DFT results

Q: What does DFT-HSE06 give for chlorine replacing carbon paired with scandium replacing silicon in 4H-SiC (4H polytype, charge +1, spin 1/2, on the quasi-cubic site of C and the quasi-cubic site of Si, about Cs symmetry, nucleus: C with 4 Si at 1.87 to 1.89 Å, 4.37 Å from the atom with the most spin, mean of 2 alike)?
A: The smallest-magnitude principal value of the ¹³C hyperfine tensor is 34.7 MHz, the middle principal component of the carbon-13 HFC tensor (ordered by magnitude) is 34.8 MHz, the principal ¹³C hyperfine coupling constant of largest magnitude is 38.5 MHz and the core spin-polarisation contribution to the ¹³C Fermi contact term is -0.32 MHz.

Q: What does DFT-HSE06 give for an aluminum-vacancy complex in C (Fd3̄m, no. 227) (charge 0, spin 1/2, about Cs symmetry, nucleus: C with 3 C at 1.51 to 1.52 Å and 1 Al at 2.06 Å, with the most spin)?
A: The smallest-magnitude principal value of the ¹³C hyperfine tensor is 76.3 MHz, the middle principal component of the carbon-13 HFC tensor (ordered by magnitude) is 76.9 MHz, the principal ¹³C hyperfine coupling constant of largest magnitude is 182 MHz and the core spin-polarisation contribution to the ¹³C Fermi contact term is -39.6 MHz.